Simulation summary

WC-type NbN (P-6m2), (11-20) surface, 7.3 Å film by GGA-PBE => work function Φ 4.05 eV [experimental value: NbN (phase not stated): work function 3.92 eV]